Calculated properties

With SevenNet-0 (machine-learned potential), we obtain for SnO (tin(II) oxide) (P6_3mc, no. 186) (remark: doubtful: it includes the strain energy of another functional's geometry) an energy relative to the Cmce structure of 301.2 meV/atom.

Calculations on SnBi (Pm-3m, no. 221) with WC (remark: doubtful: it includes the strain energy of another functional's geometry) yield an energy relative to the Cmce structure of 45.31 meV/atom.

With LDA, we obtain for As (Pm-3m) (remark: doubtful: it includes the strain energy of another functional's geometry) an energy relative to the Cmce structure of 18.56 meV/atom.

Calculations on CoGe2 (cobalt digermanide) (I4/mmm, no. 139) with r²SCAN (remark: doubtful: it includes the strain energy of another functional's geometry) yield an energy relative to the Cmce structure of 396.2 meV/atom.

Calculations on Bi (elemental bismuth) (Im-3m, no. 229) with PBE+D4 (remark: doubtful) yield an energy relative to the Cmce structure of 41.95 meV/atom.